DFT results

We ran DFT-r2SCAN on an ordered alloy with C substituting for 1 of 8 As atoms in gallium arsenide GaAs in F-43m (charge-neutral Ga8As7C cell with F-43m symmetry, under [111] uniaxial tensile stress, remaining stresses zero) (remark: not checked against measurements; earlier instabilities weren't tested) and found that its ideal strength in tension (first peak of the true stress vs. strain curve) is 12.0 GPa, its engineering strain at the peak of the tensile stress–strain curve is 13.1 % and its relative change in ideal tensile strength (ITS) compared with the undoped material is -8.4 %. When Ti(HBr)(NH)Br2* formation from Ti(NH2)Br3* on N/Ti-terminated TiN(100) is calculated with harmonic transition-state theory on r²SCAN+rVV10//rev-vdW-DF2 (remark: the same calculation in rev-vdW-DF2 missed its lab check on barriers), the log10 of the forward rate constant in s⁻¹ at 200 °C is -16.4, the log10 of the forward rate constant in s⁻¹ at 300 °C is -10.9, the log10 of the forward rate constant in s⁻¹ at 400 °C is -7.0 and the log10 of the reverse rate constant in s⁻¹ at 300 °C is 9.1. When the Ca-In compound CaIn2 in P63/mmc (geometry optimized at the r²SCAN level) is calculated with r²SCAN + spin-orbit coupling + Boltzmann transport with a constant mean free path (remark: the same calculation in r2SCAN missed its lab check; the mean Hall coefficient's sign depends on the scattering that is assumed; so anisotropic that a polycrystal's value can lie far from the mean), the ordinary RH (B ∥ a, B → 0, 295 K) is -3.44 ×10⁻¹⁰ m³/C, the low-field ordinary RH (295 K, H ∥ c) is -14.5 ×10⁻¹⁰ m³/C and the ordinary ⟨RH⟩ (295 K, B → 0, orientation average) is -7.12 ×10⁻¹⁰ m³/C. We ran DFT-r2SCAN on an O atom (bonded to 4 In; 3.53 Å from the defect) at an O vacancy (charge 0; the missing O was bonded to 4 In; nearest metals In at 1.6 Å, In at 2.1 Å, In at 2.1 Å and In at 2.7 Å) in amorphous In2O3 (remark: such values missed their lab check; a learned potential made the glass; it may ionize in a larger cell) and found that its electric quadrupole coupling constant C_Q of the O-17 nucleus is -2.14 MHz and its asymmetry ηQ of the quadrupole coupling tensor is 0.36.